* AlGa3P4 (space group P-43m), substitutional As on the Al site, an ordered alloy: DD-RSH-CAM zero-phonon energy for electron capture at a centre of charge +2 1.32 eV, d_FC (electron capture, initial charge state +2) 0.21 eV, average phonon energy for electron capture in charge state +2 39 meV, lower-bound Huang-Rhys factor for capture of an electron by the defect with charge +2 5.4, classical barrier for nonradiative electron capture in the +2 charge state 1.44 eV, luminescence peak if a centre of charge +2 captures an electron radiatively 1.11 eV
* layered hexagonal (held flat) Al0.67Sc0.33N with Zn on 2.08% of the cation sites and Hf on 2.08% of the cation sites, stress-free, one quasi-random Al30Sc16HfZnN48 cell: r²SCAN+rVV10 cell volume normalized per cation site 22.06 Å3, unit-cell c/a ratio 1.253
* In-Ga-O in the amorphous phase (In:Ga at. ratio 1:1), O atom (bonded to 1 In and 2 Ga; 3.45 Å from the defect) at interstitial H (charge +1; as a hydroxyl; nearest metals In at 2.6 Å, In at 2.6 Å, In at 3.0 Å, In at 3.4 Å and In at 3.4 Å): LAK on r²SCAN geometries (remark: such values missed their lab check; a learned potential made the glass) ¹⁷O quadrupolar coupling constant C_Q 6.42 MHz
* Ta (space group Im-3m), Pd migration by the interstitial mechanism: DFT-r2SCAN (remark: this method missed its lab check) maximum saddle-point energy along the path, referenced to the guest atom on a substitutional site 4.19 eV
* Ir_5 on Si(111) terminated with 1 ML CH3, counted as one CH3 per top Si atom: r²SCAN+rVV10 (remark: this method missed its lab check; reactions weren't searched for, so a lower one may exist) energy of the surface-bond-breaking configuration relative to the lowest-energy intact configuration -14.59 eV
* zinc-blende boron nitride, interstitial N, net spin 2 μB at charge +1 and 1 μB at charge 0: DFT-HSE06 (remark: such barriers missed their lab check, and real ones can be far lower) E_b,p (classical, CC diagram, q = 0 before capture) 0.57 eV, activation barrier for capture of a hole at charge 0, Marcus model 0.43 eV
* bare Cu2O(111), Si atom (in ClH2Si; bonded to 2 H and Cl, and to O of the surface) of reacted SiH2Cl2 (split into ClH2Si (on Cu and O) and Cl (on Cu)), coverage 0.81 per nm²: r²SCAN on r²SCAN+rVV10 geometries (remark: another termination may be more stable; the surface is metastable, as it has a lower form; includes a rearrangement of the slab; other products may be lower; less sure, as electrons probably drifted into a level that the hole pulls down) Bader charge of Si with the core hole (hole charge included) 2.13 e, Bader electron gain ΔN of the adsorbate in response to core ionization (overestimates the transferred charge) 0.45
* KNbO3(001) thin-film capacitor (polar tetragonal P4mm phase) with Ru-terminated RuAl(001) electrodes at zero bias (short circuit), 16 cation planes thick, ending in NbO2 below and KO above, CsCl-type RuAl strained to fit the film, abrupt single-domain model, polarized toward the top interface: TASK on r²SCAN+rVV10 geometries (remark: not checked against measurements; the electrode is strained by up to 5.8%; sensitive to the k-mesh; carriers spilled into the film in r2SCAN+rVV10, so barriers and fields reflect a pinned band edge, not the interface) out-of-plane electric field in the film (negative when opposite to the polarization) -3.1 MV/cm